DFT results

Y4C5 (Pbam, #55), S in dilute solid solution | r2SCAN | E_sol(S_C): -3.80 eV | ΔH_sol(S on C site) at saturation: 1.11 eV | volume change per S atom substituting for C: 5.1 Å3
TaNb5C4 (C2/m, #12), S in dilute solid solution | r2SCAN | E_sol(S_C): -0.11 eV | ΔH_sol(S on C site) at saturation: 1.95 eV | volume change per S atom substituting for C: 9.8 Å3
V4AlC3 MAX phase (P63/mmc, #194), S in dilute solid solution | r2SCAN | E_sol(S_C): 1.08 eV | ΔH_sol(S on C site) at saturation: 3.31 eV | volume change per S atom substituting for C: 10.5 Å3